DFT results

Calculations on the recoil ejection of Cl from the surface of aminated monoclinic HfO2(001), with 3.8 bridging NH2 and 3.8 bridging OH per nm², then modified (added HCl: 1.9 per nm²) (outward normal impulse on the chlorine atom, bound to the surface via 2 hafnium neighbors and recessed 0.96 Å from the highest atom, 1.06 nm² simulation cell at 0 K) with r2SCAN molecular dynamics (remark: not checked against measurements) yield an outward kinetic energy of escaped chlorine (estimated, 7.359 eV recoil) of 0.42 eV and an outward kinetic energy of escaped chlorine (estimated, 8.031 eV recoil) of 1.13 eV.